DFT results

compound	space group	method	volume [Å³/atom]
ordered MgS₀.₈Te₀.₂	I4/m	HSE06	19
AgAs₄Ba₄Cu₂Li	Cm	PET-MAD-S 1.6 (machine-learned potential)	30
F₂Ra₂Te	I4/mmm	PET-MAD-S 1.6 (machine-learned potential)	31
Ir₅Nb₃Ta	Imm2	MACE-MPA-0 (machine-learned potential)	16
CuAgZnSnS4	P21	r²SCAN+SOC	21
CuGe₄Ni₂	R3̄m	r²SCAN	15
Cd4Hg4Se2TeS5	Cm	SevenNet-0+D3(BJ) (machine-learned potential)	28
Pb₆S₅Te	P2/m	LDA	26
Ag₄Zn	C2/m	PBEsol	16
CoIrMo₂	P4/mmm	PET-OMat-S (machine-learned potential)	14
HfZrCoNi	Amm2	PBEsol	16
Au₂PdZn₆	C2/m	PET-MAD-S 1.6 (machine-learned potential)	15